compound, system, method, remark, binding energy Eb of the carbon 1s level with respect to the vacuum level of the surface without adsorbates (calibrated to one measured line) [eV]
"fluorine-terminated anatase TiO2(101) (5.2 terminal F/nm², 5.2 bridging F/nm²)", "C atom (bonded to H, O and 2 C) of intact adsorbed iPrOH, adsorbed at a surface density of 0.86 × 10¹⁴ per cm²", HSE06 ΔSCF on r²SCAN+rVV10 geometries, "its lab check passed, but had no case like this", 293.01
hydroxylated (-111) face of monoclinic-phase HfO2 bearing 2.3 terminal and 2.3 bridging OH groups per square nanometer, "C atom (bonded to O and Cr; one of 5 alike) of intact adsorbed Cr(CO)6, adsorbed at a surface density of 0.76 × 10¹⁴ per cm²", HSE06 ΔSCF on r²SCAN+rVV10 geometries, "its lab check passed, but had no case like this; a bond of the surface opens; less sure, as electrons probably drifted into a level that the hole pulls down", 292.29
bare (0001) face of beta-Si3N4, "C atom (in C8H21N2Si; bonded to 3 H and C; one of 4 alike) of reacted SiH2(NEt2)2 (split into C8H21N2Si (on N and Si) and H (on Si)), adsorbed at a surface density of 0.67 × 10¹⁴ per cm²", HSE06 ΔSCF on r²SCAN+rVV10 geometries, "its lab check passed, but had no case like this; the surface is metastable, as it has a lower form; other products may be lower", 290.85